| formula | symmetry | functional | magnetic moment [μ_B/atom] |
|---|---|---|---|
| LuScNi2Sn | Pmmn | DFT-r2SCAN | 0.00 |
| CaYCrO4 | Cmc2_1 | r²SCAN+U | 0.00 |
| Ba8Rh7 | Pm-3m | DFT-r2SCAN | 0.00 |
| KPt2Se3 | R-3m | DFT-r2SCAN | 0.00 |
| CoFe3O6 | P-1 | r²SCAN+U | 0.10 |
| ThB2C2 | P4/mbm | DFT-r2SCAN | 0.00 |
| Sc2IrO6 | P-31m | DFT-r2SCAN | 0.00 |
| Sr2HfTiO6 | Pc | DFT-r2SCAN | 0.00 |